DFT results

AlSb (F-43m), 90° Shockley partial, Burgers vector 1/6⟨112⟩, line along ⟨110⟩, glide plane (111), core structure: glide set, with the single-period reconstruction, dipole array with cores 21 Å apart | r2SCAN (remark: this method missed its lab check; the cell has little or no gap, so it may not be converged) | core energy above that of the lowest structure in r2SCAN (mean of the Al and Sb cores) 0.031 eV/Å
ZnSe (F-43m), 30° Shockley partial, Burgers vector 1/6⟨112⟩, line along ⟨110⟩, glide plane (111), core structure: glide set, unreconstructed, dipole array with cores 19 Å apart | r2SCAN (remark: this method missed its lab check) | core energy above that of the lowest structure in r2SCAN (mean of the Se and Zn cores) 0.002 eV/Å
GaSb (F-43m), 30° Shockley partial, Burgers vector 1/6⟨112⟩, line along ⟨110⟩, glide plane (111), core structure: Ga core: glide set, with its core atoms paired along the line; Sb core: glide set, unreconstructed, dipole array with cores 21 Å apart | HSE06 on r2SCAN geometries (remark: the same calculation in r2SCAN missed its lab check; the cell has little or no gap, so it may not be converged; the structures' cores lie at unlike spacings) | core energy above that of the lowest structure in r2SCAN (mean of the Ga and Sb cores) 0.057 eV/Å
Ge (Fd-3m), perfect screw dislocation, Burgers vector 1/2⟨110⟩, line along ⟨110⟩, core structure: shuffle set, in the middle of a six-membered ring, dipole array with cores 19 Å apart | r2SCAN (remark: this method missed its lab check; the cell has little or no gap, so it may not be converged; the lowest core is split in two, so its energy depends on the cell) | core energy above that of the lowest structure in r2SCAN 0.200 eV/Å
InP (F-43m), perfect screw dislocation, Burgers vector 1/2⟨110⟩, line along ⟨110⟩, core structure: shuffle set, in the middle of a six-membered ring, dipole array with cores 20 Å apart | dielectric-dependent r2SCAN hybrid on r2SCAN geometries (remark: the same calculation in r2SCAN missed its lab check) | core energy above that of the lowest structure in r2SCAN 0.011 eV/Å
cadmium telluride (CdTe) (F-43m), 90° Shockley partials, Burgers vector 1/6⟨112⟩, line along ⟨110⟩, glide plane (111), core structure: glide set, unreconstructed, dipole array with cores 22 Å apart | r2SCAN (remark: this method missed its lab check; the cell has little or no gap, so it may not be converged; the structures' cores lie at unlike spacings) | core energy above that of the lowest structure in r2SCAN (mean of the Cd and Te cores) 0.004 eV/Å
aluminum nitride (AlN) (P6₃mc), undissociated basal screw dislocation, Burgers vector 1/3⟨11-20⟩, line along ⟨11-20⟩, core structure: glide set, reconstructed with a double period, dipole array with cores 15 Å apart | HSE06 on r2SCAN geometries (remark: the same calculation in r2SCAN missed its lab check) | core energy above that of the lowest structure in r2SCAN 0.442 eV/Å
gallium phosphide (GaP) (F-43m), 90° Shockley partials, Burgers vector 1/6⟨112⟩, line along ⟨110⟩, glide plane (111), core structure: glide set, with the single-period reconstruction, dipole array with cores 19 Å apart | HSE06 on r2SCAN geometries (remark: the same calculation in r2SCAN missed its lab check; the cell has little or no gap, so it may not be converged) | core energy above that of the lowest structure in r2SCAN (mean of the Ga and P cores) 0.054 eV/Å
zinc telluride (ZnTe) (F-43m), perfect dislocation of 60° character, Burgers vector 1/2⟨110⟩, line along ⟨110⟩, glide plane (111), core structure: glide set, with a 5/7 ring and a single period, dipole array with cores 21 Å apart | r2SCAN (remark: this method missed its lab check; the cell has little or no gap, so it may not be converged; depends a little on where the elastic correction puts the line; the structures' cores lie at unlike spacings) | core energy above that of the lowest structure in r2SCAN (mean of the Te and Zn cores) 0.066 eV/Å
silicon (Si) (Fd-3m), non-dissociated screw dislocation, Burgers vector 1/2⟨110⟩, line along ⟨110⟩, core structure: glide set, reconstructed with a double period, dipole array with cores 19 Å apart | HSE06 on r2SCAN geometries (remark: the same calculation in r2SCAN missed its lab check; the lowest core is split in two, so its energy depends on the cell) | core energy above that of the lowest structure in r2SCAN 0.086 eV/Å
ZnO (P63mc), threading mixed (a+c) dislocation, Burgers vector 1/3⟨11-23⟩, line along [0001], glide plane (1-100), core structure: 5/7 ring, dipole array with cores 18 Å apart | r2SCAN (remark: this method missed its lab check; the lowest core is split in two, so its energy depends on the cell; the structures' cores lie at unlike spacings) | core energy above that of the lowest structure in r2SCAN 0.123 eV/Å
indium arsenide (InAs) (F-43m), non-dissociated screw dislocation, Burgers vector 1/2⟨110⟩, line along ⟨110⟩, core structure: shuffle set, in the middle of a six-membered ring, dipole array with cores 21 Å apart | r2SCAN (remark: this method missed its lab check; the cell has little or no gap, so it may not be converged; the lowest core is split in two, so its energy depends on the cell) | core energy above that of the lowest structure in r2SCAN 0.008 eV/Å